LaZnGe in P-6m2, No. 187 by r²SCAN => density of states within about 0.4 eV of the Fermi level 0.575 states/eV per atom, highest zone-centre vibration of the computed cell 238.7 cm⁻¹
MgAg2SnS4 in P-42m by LDA => volume 22 Å³/atom
IrGa2 in Immm by r2SCAN-L => density of states within about 0.2 eV of the Fermi level 0.249 states/eV per atom, mean Fermi velocity 6.755 10⁵ m/s
In4BAs2PSb2 in Cm, -2.4% biaxial strain in the (001) plane by HSE12s+SOC => theoretical band gap 0.4 eV
LaCoP in I41md, No. 109, ε_biax = -0.8% in the (001) plane by r²SCAN => lowest optical phonon at the zone centre (negative if imaginary) 83.52 cm⁻¹
CuPdAg4 in Pmmm, No. 47 by HSE06 => shear modulus (Hill average) 32.21 GPa, Young's modulus (Hill average) 87.61 GPa, Poisson's ratio (Hill average) 0.360, longitudinal speed of sound in a polycrystal 3.798 km/s, transverse speed of sound in a polycrystal 1.776 km/s, elastic Debye temperature 234.8 K
InBiSe2 in R3m by PBEsol => bulk modulus 36 GPa
Ca2LaFeO6 in Fm-3m, No. 225 by r²SCAN (remark: not the ground state; doubtful) => hole mass (harmonic mean over directions) 1.880 m_e